First-principles data

According to PBE, tetragonal NaAg2CuI4 (space group No. 111) (remark: doubtful: the cell and its end members may not have kept one structure) has an energy of mixing ΔE_mix (reference states: Na3CuI4 and Ag3CuI4, both in space group P-43m) of 3.465 meV/atom.
At the PBEsol level, tetragonal Na2AgCuI4 (space group No. 111) (remark: doubtful: the cell and its end members may not have kept one structure) shows an energy of mixing ΔE_mix (reference states: Na3CuI4 and Ag3CuI4, both in space group P-43m) of 5.005 meV/atom.